Computed values

PBEsol gives CoFeB2 (Pmn21) a unit-cell parameter a of 2.984 Å, a unit cell dimension b of 5.218 Å, a c of 3.920 Å, a mass density of 7.423 g/cm3, a mean distance to the closest neighbouring atom of 1.950 Å and a shortest interatomic distance d_min of 1.811 Å. PBE predicts that Bi replacing Sb in SbAs4 (C2/m) (1-in-6 replacement) has a unit-cell parameter a of 7.693 Å, a unit cell dimension b of 3.939 Å, a c of 16.25 Å, an average nearest-neighbor distance at the 6-coordinate dopant site of 3.107 Å and a relative change in volume per atom of 0.936 %. LDA predicts that Sn4Ge7Si (P3m1) has a unit-cell parameter a of 4.133 Å and a c of 20.68 Å. PBEsol predicts that AlTlPAs (P3m1) has a unit-cell parameter a of 4.121 Å, a c of 6.764 Å, a mass density of 5.628 g/cm3, a mean distance to the closest neighbouring atom of 2.449 Å and a mean separation ⟨d⟩ between arsenic and its 4 closest neighbors of 2.543 Å. rVV10 predicts that CdI2-type FeBr2 (P-3m1) has a unit-cell parameter a of 3.747 Å, a c of 6.176 Å, a mass density of 4.769 g/cm3, a mean distance to the closest neighbouring atom of 2.639 Å and a mean interlayer distance of 6.176 Å. Experiment gives it a = 3.74 Å (CdI2 type) and a density of 4.636 g/cm³ (298 K). PBE predicts that CuCr2Se4 (I41/amd) has a unit-cell parameter a of 7.359 Å and a c of 10.40 Å. PBEsol predicts that ZrHf2C3 (P-3m1) has a unit-cell parameter a of 3.272 Å and a c of 8.014 Å. r2SCAN predicts that SiGe (P-6m2) has a unit-cell parameter a of 3.907 Å, a c of 6.454 Å, a mass density of 3.921 g/cm3, a mean distance to the closest neighbouring atom of 2.382 Å and a mean separation ⟨d⟩ between germanium and its 4 closest neighbors of 2.414 Å. PBE+D3(BJ) gives AlBNP (P-6m2) a unit-cell parameter a of 3.156 Å and a c of 6.513 Å. PBEsol predicts that HfSiSe (P4/nmm) (under -1% of biaxial strain in the (001) plane) has a unit-cell parameter a of 3.552 Å and a c of 8.348 Å. As measured, unstrained HfSiSe (tetragonal, P4/nmm) has a = 3.63, c = 8.32 Å. r2SCAN gives Ga replacing Ge in W3Ta2Ge2Si8 (Fmm2) (16.7% Ga doping) a unit-cell parameter a of 4.606 Å, a unit cell dimension b of 23.01 Å, a c of 8.012 Å, an average nearest-neighbor distance at the 10-coordinate dopant site of 2.672 Å and a relative change in volume per atom of 0.039 %. PBEsol gives InBNP (P3m1) a unit-cell parameter a of 3.340 Å and a c of 5.677 Å. LDA gives N replacing C in TaHfC2 (R-3m) (25% N doping) a unit-cell parameter a of 3.161 Å, a c of 15.53 Å, an average nearest-neighbor distance at the 6-coordinate dopant site of 2.243 Å and a relative change in volume per atom of -1.330 %. PBEsol gives MnBe2 (P63/mmc) a unit-cell parameter a of 4.126 Å and a c of 6.719 Å. Experimentally, MnBe2 (P63/mmc) has a = 4.231, c = 6.909 Å (MgZn2 type). PBE predicts that Bi substituting for Ti in TiGeO4 (Pnc2) (1 in 4) has a unit-cell parameter a of 4.975 Å, a unit cell dimension b of 4.616 Å, a c of 5.539 Å, an average nearest-neighbor distance at the 6-coordinate dopant site of 2.207 Å and a relative change in volume per atom of 5.652 %. r2SCAN gives ZrV2CN2 (P3m1) a unit-cell parameter a of 3.053 Å and a c of 7.381 Å.